Simulation summary

TaSnSe2 (space group P63/mmc), neutral Ta vacancy, 32-atom cell, from the pure elements
functional: hybrid DFT (HSE06)
remark: doubtful: it includes the strain energy of another functional's geometry
formation energy: 4.06 eV

BaLaTe2 (space group P4/mmm), neutral La vacancy, 32-atom cell, from the pure elements
functional: PET-OMat-S (machine-learned potential)
formation energy: 1.23 eV

Al3AsSb2 (space group I-4m2), neutral missing As atom, supercell size: 54 atoms, reference: pure elements
functional: DFT (LDA)
remark: doubtful: it includes the strain energy of another functional's geometry
formation energy: 3.87 eV

Sc3Rh2PdGa3 (space group P31m), neutral antisite Pd on the Sc sublattice, supercell size: 27 atoms, reference: pure elements
functional: optB88-vdW
remark: doubtful: it includes the strain energy of another functional's geometry
formation energy: 1.23 eV

LuFe4Al8 (space group I4/mmm), neutral C at an interstitial site, supercell size: 26 atoms, reference: pure elements
functional: DFT (PBEsol)
formation energy: 1.42 eV

YIrZn (space group P31m), neutral Y self-interstitial, supercell size: 27 atoms, reference: pure elements
functional: TM
remark: doubtful: it includes the strain energy of another functional's geometry
formation energy: 2.00 eV

Y5Ru2Au (space group Fmmm), neutral Ar at an interstitial site, supercell size: 32 atoms, reference: pure elements
functional: SevenNet-0 (machine-learned potential)
formation energy: 1.77 eV

VMn2Al5 (space group I4/mmm), neutral missing Al atom (next to 8 Al and 4 V), supercell size: 32 atoms, reference: pure elements
functional: DFT (r2SCAN)
remark: doubtful
formation energy: 1.59 eV